DFT results

With optB86b-vdW, we obtain for Cd<sub>Si</sub> in alpha-diplatinum silicide (1 out of 8) (remark: doubtful: the cell's symmetry or starting geometry may have kept it from a lower structure) a near-Fermi-level density of states (DOS, window half-width ≈ 0.4 eV) of 0.371 states/eV per atom. With HSEsol, we obtain for the (11-20) surface of TiWN2 (space group P3m1) (7.6 Å film) a near-Fermi-level density of states (DOS, window half-width ≈ 0.2 eV) of 0.297 states/eV per atom. With r²SCAN, we obtain for neutral C<sub>i</sub> in BaAu<sub>3</sub>Si (space group I4mm) (calculated in a cell of 25 atoms) a near-Fermi-level density of states (DOS, window half-width ≈ 0.4 eV) of 0.382 states/eV per atom. Calculations on K<sub>2</sub>NaTa<sub>3</sub>O<sub>9</sub> (space group P-3m1) with DD-RSH-CAM yield a computed maximum bandgap in the neighbourhood of the Fermi energy of 4.529 eV and a computed HOMO-LUMO gap of 4.529 eV.